DFT results

## tetragonal intermetallic YFeGa (P4/nmm), -2% (110) biaxial strain
r²SCAN results
(110) out-of-plane strain: 0.932 %

## tetragonal sodium scandium hydride (Na₂ScH₅) (P4/mmm)
GGA-PBEsol results
CBM effective mass: 0.89 m₀